DFT results

Q: What does HSE06 give for ordered AcLuTe2.5S0.5 in Cm (-2.4% biaxial strain in the (010) plane, other dimensions held)?
A: The calculated smallest direct gap is 1.228 eV, the E_strained − E_unstrained is 14.89 meV/atom and the direction-averaged in-plane stress σip (positive for tension) is -3.190 GPa.

Task: estimate the r2SCAN result for Ga3VZr2 in R-3m.
Answer: net spin moment 0.19 μB per atom

Task: estimate the r2SCAN+D3(BJ) result for BaZrS3 in Cmmm.
Answer: V/N 25.1 Å^3/atom

Task: estimate the r2SCAN result for ordered Hg0.25Cd0.75Se0.25Te0.75 in R3m.
Answer: V/N 33.8 Å^3/atom

Task: estimate the OFR2 result for Ta7Pt in I4/mmm (-0.5% uniaxial strain along [100]).
Answer: calculated band gap Eg 0.00 eV

Q: What does HSE06 give for Co2RuScC in P4/mmm?
A: The mean density of states in a window of roughly ±0.2 eV centred on EF is 0.290 states/eV per atom, the spin polarization P close to the Fermi level is 34.54 % and the largest local magnetic moment (spin contribution) is 1.703 μ_B.

Task: estimate the r2SCAN result for InAu3Sc4 in R-3m (at 1.5 GPa).
Answer: relative volume change -1.395 %

Task: estimate the HISS result for MgCsSbBr6 in P312.
Answer: min. optical phonon freq. at Γ (imag. as negative) 25.73 1/cm

Task: estimate the PBEsol result for Cd4SbAsCl2 in I-4.
Answer: V/N 30.3 Å^3/atom

Q: What does PET-OMat-S (machine-learned potential) give for PbHf4GeAs6 in I-42m (remark: without LO-TO splitting)?
A: The maximum zone-center phonon frequency (no LO-TO splitting) is 242 1/cm.

Task: estimate the PBEsol result for Co2ZnSn in Fm-3m (+1.6% biaxial strain in the (110) plane).
Answer: V/N 13.1 Å^3/atom

Q: What does AM05 give for AgSr2LiO4 in P4/mmm?
A: The min. optical phonon freq. at Γ (imag. as negative) is 106.4 1/cm.